First-principles data

According to r2SCAN+D3(BJ), tungstenite (tungsten disulfide) (No. 194) (at a pressure of 4.5 GPa) has an a of 3.135 Å, a unit cell dimension c of 11.83 Å, a crystal density of 8.178 g/cm^3, a mean nearest-neighbour (NN) spacing of 2.392 Å, a shortest S nearest-neighbour distance of 2.392 Å and a longest S bond length in the first coordination shell of 2.392 Å. In experiments on WS2 (C7, P63/mmc) at ambient pressure, the density is 7.5 g/cm³. In experiments on WS2 (tungstenite, P63/mmc) at ambient pressure, a = 3.154, c = 12.362 Å.